Relaxed structures from a DFT study of these cases:
- an O dangling bond (backed by one Si) with Cl in place of the O near the interface of SiO2 on Si(110)
- an O dangling bond (backed by one Si) near the interface of SiO2 on Si(110)

They can include metastable forms and reference structures, such as a clean host or a free molecule. Learned potentials proposed many of the starting structures, and made any amorphous part.

A periodic cell (ClH5O72Si152), relaxed in r2SCAN:
230
Lattice="10.8886 0 0 0 11.5491 0 -0.1241 0.8352 31.0585" pbc="T T T"
Si 1.527 4.092 0.533
Si 1.514 0.315 0.608
Si 7.934 2.154 0.626
Si 7.966 6.079 0.634
Si 2.869 6.042 0.683
Si 1.446 7.897 0.662
Si 2.735 9.866 0.7
Si 6.636 0.204 0.83
Si 2.917 2.199 0.765
Si 6.68 4.129 0.844
Si 8.081 9.924 0.8
Si 6.697 8.033 0.853
Si 9.511 2.197 2.431
Si 0.036 4.112 2.431
Si 9.527 6.038 2.443
Si 0.022 0.295 2.486
Si 0.002 7.957 2.541
Si 9.55 9.907 2.616
Si 4.079 6.039 2.696
Si 4.002 9.882 2.689
Si 5.356 0.246 2.761
Si 4.062 2.204 2.786
Si 5.41 4.117 2.779
Si 5.391 7.992 2.771
Si 8.193 2.193 4.447
Si 1.302 0.28 4.5
Si 1.295 4.125 4.47
Si 8.197 6.041 4.451
Si 1.305 7.962 4.522
Si 6.826 0.268 4.574
Si 2.645 2.204 4.613
Si 6.845 4.119 4.593
Si 2.661 6.042 4.553
Si 6.837 7.969 4.594
Si 2.643 9.895 4.575
Si 8.189 9.898 4.552
Si -0.026 0.273 6.449
Si 9.507 2.194 6.414
Si 10.857 4.125 6.421
Si 9.504 6.049 6.422
Si 5.431 0.275 6.475
Si 4.065 2.202 6.489
Si 5.44 4.122 6.485
Si 4.065 6.042 6.455
Si -0.025 7.967 6.465
Si 5.432 7.968 6.486
Si 4.062 9.896 6.465
Si 9.514 9.896 6.486
Si 8.142 2.198 8.348
Si 1.352 0.273 8.372
Si 6.78 0.273 8.399
Si 2.708 2.201 8.403
Si 1.343 4.124 8.35
Si 6.784 4.123 8.406
Si 2.712 6.045 8.381
Si 8.139 6.051 8.354
Si 1.352 7.97 8.383
Si 6.777 7.973 8.416
Si 2.714 9.896 8.4
Si 8.139 9.896 8.396
Si 4.062 2.199 10.327
Si 9.51 2.196 10.27
Si -0.022 4.128 10.275
Si 5.424 4.125 10.327
Si 4.066 6.05 10.31
Si 9.508 6.054 10.274
Si -0.01 7.973 10.312
Si 5.426 7.975 10.347
Si 4.063 9.897 10.337
Si 9.515 9.895 10.306
Si -0.016 11.821 10.297
Si 5.422 11.822 10.322
Si 2.686 2.2 12.234
Si 8.148 2.196 12.195
Si 1.336 4.133 12.205
Si 6.794 4.127 12.239
Si 2.704 6.054 12.226
Si 8.152 6.056 12.203
Si 8.164 9.897 12.233
Si 1.335 11.817 12.234
Si 6.794 11.812 12.231
Si 1.341 7.978 12.255
Si 6.791 7.985 12.273
Si 2.704 9.901 12.269
Si 4.075 2.185 14.129
Si 9.525 2.195 14.098
Si -0.02 4.126 14.128
Si 4.088 6.071 14.132
Si 9.506 6.062 14.123
Si 5.425 11.824 14.148
Si 5.418 4.115 14.154
Si -0.014 7.978 14.192
Si 5.423 7.997 14.209
Si 4.044 9.906 14.222
Si 9.505 9.894 14.169
Si -0.017 11.818 14.165
Si 8.214 2.205 16.029
Si 1.462 4.109 15.962
Si 2.721 6.068 16.028
Si 8.08 6.055 15.991
Si 2.775 2.168 16.071
Si 6.787 4.1 16.064
Si 8.086 9.91 16.053
Si 1.328 11.851 16.108
Si 6.789 11.859 16.059
Si 1.307 7.971 16.16
Si 6.713 7.993 16.192
Si 2.676 9.902 16.177
Si 9.506 5.945 17.814
Si 9.636 2.335 17.932
Si 0.178 4.197 17.865
Si 4.123 2.185 18.018
Si 5.456 4.116 18.022
Si 4.032 5.993 17.968
Si 10.688 7.967 18.012
Si 9.424 9.965 17.956
Si -0.045 11.827 18.044
Si 5.464 11.803 18.004
Si 5.291 7.943 18.157
Si 3.998 9.98 18.162
O 8.586 2.768 19.135
O 8.59 5.524 19.13
H 3.218 2.189 19.206
O 1.004 4.341 19.303
O 3.084 5.968 19.314
O 8.535 10.084 19.347
O 6.437 11.715 19.332
O 6.369 4.142 19.405
O 0.865 11.62 19.405
O 3.136 10.294 19.548
O 6.094 7.668 19.591
Si 7.957 4.148 19.715
Si 1.902 5.346 20.213
Si 0.278 7.935 20.302
Si 7.439 10.846 20.253
Si 1.773 10.67 20.356
O 1.024 6.572 20.795
O 1.063 9.278 20.762
H 9.839 7.963 20.942
Si 6.112 8.185 21.117
O 6.662 9.707 21.101
O 8.305 4.131 21.268
O 8.108 11.884 21.296
O 2.516 4.538 21.456
O 1.969 11.472 21.738
O 4.627 8.231 21.783
O 6.979 7.203 22.091
O 3.116 2.123 22.343
O 4.974 4 22.355
Si 3.378 3.711 22.514
Si 8.749 4.611 22.725
Si 7.721 0.84 22.783
O 6.63 2.024 22.769
O 9.199 6.173 22.794
Si 2.109 1.006 22.925
O 9.994 3.733 23.238
Si 8.108 7.278 23.274
O 0.736 1.703 23.426
Si 6.105 3.421 23.376
Si 4.45 8.347 23.39
O 8.407 8.875 23.43
O 9.057 1.285 23.548
O 7.391 4.38 23.601
O 7.03 11.181 23.572
O 3.211 9.304 23.76
Si 10.232 2.303 23.961
O 2.955 4.057 24.049
O 4.121 6.875 23.994
O 5.815 8.946 24.037
Si 7.232 9.723 24.192
O 2.732 11.808 24.234
Cl 0.44 9.972 24.642
O 5.36 3.263 24.817
O 7.826 6.852 24.831
Si 2.442 10.306 24.762
Si 3.917 3.798 25.338
Si 3.612 6.693 25.527
O 10.14 2.535 25.569
O 2.011 6.93 25.621
O 7.609 9.929 25.751
O 10.282 7.115 25.931
O 9.037 4.863 26.116
O 4.034 5.234 26.087
Si 8.8 6.464 26.073
H 6.689 0.709 26.289
O 3.275 2.684 26.3
O 2.893 10.06 26.294
O 4.361 7.851 26.361
Si 9.467 3.434 26.738
Si 0.812 7.031 26.699
Si 6.79 10.888 26.787
O 5.33 10.264 26.981
Si 4.084 9.275 27.074
O 8.143 2.776 27.414
O 8.114 7.032 27.42
O 1.381 1.302 27.565
Si 2.658 2.276 27.725
O 0.908 5.766 27.681
O 1.039 8.306 27.656
O 10.485 3.595 27.989
O 7.499 10.865 28.239
O 9.881 12.018 28.347
O 2.185 3.621 28.5
O 9.708 9.414 28.493
O 3.745 1.473 28.621
Si 0.807 4.465 28.604
O 3.853 8.89 28.63
O 7.383 4.939 28.709
Si 0.558 12.115 28.742
Si 7.46 3.341 28.772
Si 7.409 6.539 28.778
Si 0.385 9.17 28.835
O 5.937 2.825 28.852
O 5.897 7.123 28.861
O 1.135 10.607 28.909
Si 8.954 10.793 28.886
Si 4.756 7.982 29.632
Si 4.81 2.044 29.693
O 8.311 2.902 30.093
O 8.289 6.98 30.08
O 0.691 1.327 30.169
O 0.563 4.858 30.155
O 0.505 8.493 30.296
O 3.759 6.986 30.431
O 5.53 0.878 30.549
O 8.875 10.871 30.494
O 5.518 8.985 30.643
H 3.553 10.701 30.617
O 4.015 3.027 30.702
H 5.593 5.026 30.774

A periodic cell (ClH5O72Si152), relaxed in HSE06:
230
Lattice="10.8886 0 0 0 11.5491 0 -0.1241 0.8352 31.0585" pbc="T T T"
Si 1.512 0.31 0.643
Si 1.521 4.086 0.55
Si 7.928 2.158 0.659
Si 2.861 6.041 0.697
Si 7.957 6.079 0.653
Si 1.439 7.896 0.688
Si 2.729 9.862 0.738
Si 2.912 2.197 0.793
Si 8.06 9.926 0.819
Si 6.623 0.211 0.858
Si 6.674 4.131 0.872
Si 6.683 8.031 0.873
Si 0.027 4.113 2.447
Si 0.012 0.294 2.509
Si 9.505 2.196 2.456
Si 9.519 6.037 2.46
Si -0.009 7.956 2.56
Si 9.541 9.906 2.628
Si 4.07 6.037 2.712
Si 3.996 9.88 2.72
Si 5.345 0.247 2.787
Si 4.059 2.207 2.809
Si 5.403 4.12 2.804
Si 5.381 7.99 2.791
Si 1.294 0.279 4.517
Si 8.185 2.194 4.465
Si 1.287 4.125 4.482
Si 8.19 6.04 4.465
Si 1.297 7.962 4.537
Si 6.821 0.268 4.591
Si 2.634 2.205 4.628
Si 6.839 4.12 4.613
Si 2.652 6.042 4.566
Si 6.831 7.967 4.608
Si 2.634 9.894 4.597
Si 8.182 9.897 4.563
Si 9.501 2.195 6.426
Si 10.849 4.125 6.43
Si 9.498 6.049 6.431
Si 5.424 0.275 6.486
Si 10.854 0.273 6.46
Si 4.058 2.202 6.497
Si 5.432 4.122 6.496
Si 4.058 6.042 6.463
Si 5.425 7.968 6.496
Si 10.855 7.967 6.475
Si 4.057 9.896 6.478
Si 9.508 9.895 6.494
Si 1.346 0.272 8.377
Si 6.774 0.273 8.405
Si 2.701 2.2 8.407
Si 8.135 2.198 8.354
Si 1.338 4.124 8.354
Si 6.778 4.123 8.412
Si 2.705 6.046 8.386
Si 8.131 6.051 8.358
Si 1.347 7.97 8.388
Si 6.771 7.972 8.422
Si 2.707 9.896 8.407
Si 8.131 9.896 8.4
Si 4.056 2.199 10.326
Si 9.505 2.197 10.27
Si -0.029 4.128 10.273
Si 5.417 4.125 10.327
Si 4.06 6.05 10.311
Si 9.503 6.054 10.272
Si -0.016 7.973 10.311
Si 5.419 7.975 10.348
Si 4.059 9.896 10.339
Si 9.51 9.894 10.305
Si -0.023 11.82 10.296
Si 5.415 11.822 10.323
Si 2.677 2.199 12.226
Si 8.141 2.196 12.19
Si 1.331 4.134 12.199
Si 6.789 4.128 12.232
Si 2.697 6.055 12.223
Si 8.146 6.056 12.197
Si 1.336 7.978 12.249
Si 8.158 9.896 12.228
Si 1.331 11.815 12.227
Si 6.79 11.812 12.227
Si 6.787 7.984 12.271
Si 2.699 9.9 12.265
Si 4.071 2.184 14.113
Si 9.523 2.194 14.086
Si -0.026 4.126 14.118
Si 5.41 4.115 14.14
Si 4.084 6.072 14.124
Si 9.502 6.063 14.111
Si 5.419 11.823 14.137
Si -0.019 7.978 14.181
Si 5.419 7.997 14.202
Si 4.039 9.905 14.213
Si 9.5 9.892 14.161
Si -0.023 11.816 14.153
Si 1.463 4.108 15.944
Si 8.211 2.204 16.013
Si 6.789 4.097 16.037
Si 2.716 6.069 16.017
Si 8.073 6.057 15.971
Si 8.078 9.909 16.04
Si 6.786 11.857 16.044
Si 2.773 2.166 16.052
Si 1.299 7.97 16.147
Si 1.327 11.851 16.089
Si 6.705 7.991 16.185
Si 2.668 9.9 16.161
Si 0.178 4.2 17.844
Si 9.501 5.941 17.788
Si 9.638 2.337 17.908
Si 9.418 9.971 17.941
Si 4.127 2.183 17.99
Si 5.463 4.109 17.989
Si 4.034 5.981 17.952
Si 10.673 7.967 17.991
Si -0.047 11.83 18.02
Si 5.459 11.797 17.985
Si 3.986 9.981 18.146
Si 5.277 7.941 18.151
O 8.6 2.765 19.117
O 8.588 5.513 19.1
H 3.225 2.196 19.178
O 0.998 4.346 19.281
O 3.102 5.926 19.303
O 8.538 10.105 19.333
O 6.423 11.7 19.315
O 6.377 4.127 19.367
O 0.86 11.628 19.379
O 3.125 10.307 19.528
O 6.071 7.671 19.587
Si 7.96 4.141 19.689
Si 1.902 5.337 20.195
Si 7.431 10.847 20.239
Si 0.279 7.933 20.276
Si 1.76 10.677 20.333
O 1.054 9.283 20.721
O 1.044 6.581 20.757
H 9.849 7.949 20.931
Si 6.109 8.184 21.113
O 6.668 9.699 21.081
O 8.296 4.133 21.242
O 8.081 11.887 21.288
O 2.488 4.532 21.453
O 1.934 11.47 21.722
O 4.631 8.232 21.789
O 6.977 7.207 22.087
O 3.062 2.117 22.332
O 4.938 3.97 22.343
Si 3.342 3.698 22.509
Si 8.719 4.601 22.706
Si 7.693 0.827 22.779
O 6.604 2.009 22.773
O 9.178 6.158 22.787
Si 2.064 0.996 22.916
O 9.948 3.713 23.233
Si 8.099 7.268 23.276
O 0.691 1.685 23.423
Si 6.074 3.409 23.364
Si 4.451 8.346 23.392
O 8.404 8.862 23.434
O 9.022 1.268 23.555
O 7.352 4.379 23.565
O 7.008 11.159 23.555
O 3.231 9.324 23.756
Si 10.193 2.29 23.962
O 2.934 4.044 24.045
O 4.091 6.884 23.997
O 5.822 8.919 24.042
Si 7.229 9.711 24.188
O 2.696 11.807 24.223
Cl 0.453 9.934 24.639
O 5.338 3.26 24.808
O 7.832 6.843 24.835
Si 2.444 10.304 24.759
Si 3.898 3.794 25.332
Si 3.594 6.694 25.531
O 10.105 2.531 25.569
O 1.996 6.926 25.648
O 7.61 9.937 25.74
O 10.272 7.097 25.964
O 9.012 4.855 26.129
O 4.02 5.231 26.072
Si 8.787 6.454 26.089
H 6.675 0.708 26.279
O 3.262 2.687 26.304
O 2.909 10.063 26.288
O 4.35 7.844 26.365
Si 9.456 3.432 26.749
Si 0.803 7.032 26.728
Si 6.792 10.888 26.779
O 5.342 10.25 26.982
Si 4.091 9.271 27.074
O 8.096 7.021 27.432
O 8.146 2.778 27.452
O 1.391 1.299 27.601
Si 2.661 2.282 27.735
O 0.912 5.782 27.723
O 1.021 8.313 27.676
O 10.494 3.606 27.979
O 7.513 10.876 28.222
O 9.891 12.018 28.383
O 2.186 3.627 28.501
O 9.705 9.421 28.53
O 3.76 1.494 28.626
Si 0.809 4.466 28.617
O 3.866 8.889 28.631
O 7.383 4.94 28.74
Si 7.465 3.345 28.808
Si 7.4 6.537 28.798
Si 0.567 12.111 28.776
O 5.944 2.834 28.894
O 5.889 7.114 28.883
Si 0.38 9.174 28.862
O 1.137 10.604 28.937
Si 8.949 10.802 28.902
Si 4.751 7.981 29.645
Si 4.807 2.056 29.717
O 8.311 2.914 30.132
O 8.275 6.98 30.102
O 0.701 1.314 30.203
O 0.566 4.836 30.172
O 0.505 8.5 30.322
O 3.745 6.997 30.446
O 8.831 10.879 30.504
O 5.516 0.891 30.58
O 3.998 3.028 30.723
O 5.512 8.975 30.66
H 3.549 10.698 30.657
H 5.586 5.02 30.804
